First-principles data

indium phosphide, vacancy-mediated Be diffusion on the In sublattice, q = -4; HSE06 (remark: The guest and the vacancy have formal charges of one sign, so they may repel, and be kept together only by the definition); Em (3D) 2.15 eV; highest TS energy among impurity hops 2.15 eV